Task: estimate the DFT (r2SCAN) result for Y3IrO7 [Cmcm].
Answer: maximum local moment m_max 0.86 Bohr magnetons, saturation magnetization 0.00 T and energy of the lowest non-ferromagnetic order relative to the ferromagnetic state -29 meV per magnetic atom

Q: What does DFT (r2SCAN) give for Mn4RuGa5 [P4/mmm]?
A: The maximum local moment m_max is 3.53 Bohr magnetons, the saturation magnetization is 0.00 T, the absolute value of the spin polarization at EF is 0.00 % and the energy of the lowest non-ferromagnetic order relative to the ferromagnetic state is -97 meV per magnetic atom.